Calculated properties

Crystal & Space group & Case & Theory & Remark & Result \\
\hline
PtPd2Zn6 & C2/m & - & DFT-LDA & - & density of states within about 0.2 eV of the Fermi level 0.254 states/eV per atom \\
Sc2Fe2CoAl & C2/m & +1% biaxial strain in the (100) plane & GGA-PBEsol & - & density of states within about 0.2 eV of the Fermi level 0.794 states/eV per atom; spin polarisation near the Fermi level -11.87 %; largest spin moment on one atom 1.631 μB; energy relative to the unstrained cell 1.521 meV/atom; mean in-plane stress, positive in tension 1.737 GPa \\
A15 V3Ir & - & - & GGA-PBEsol & doubtful & density of states within about 0.2 eV of the Fermi level 0.721 states/eV per atom \\
Mn2Pt2Ni3 & Cmmm & - & r²SCAN & - & density of states within about 0.2 eV of the Fermi level 0.699 states/eV per atom; spin polarisation near the Fermi level -54.73 %; largest spin moment on one atom 3.969 μB \\
Ag4Ga3 & I4mm & - & BEEF-vdW & doubtful & density of states within about 0.2 eV of the Fermi level 0.392 states/eV per atom \\
TaPt2S2Se4 & P3m1 & +2% uniaxial strain along [11-20] & MS-B86bl & - & density of states within about 0.2 eV of the Fermi level 0.255 states/eV per atom \\
BaMgCu & P4/nmm & -1% (001) biaxial strain & GGA-PBEsol & - & density of states within about 0.2 eV of the Fermi level 0.729 states/eV per atom; mean in-plane stress, positive in tension -0.242 GPa \\
NiCuAl & Imma & under an applied pressure of 6 GPa & HSEsol & doubtful: the k-mesh, or the interpolation on it, may be too coarse & density of states within about 0.2 eV of the Fermi level 0.369 states/eV per atom \\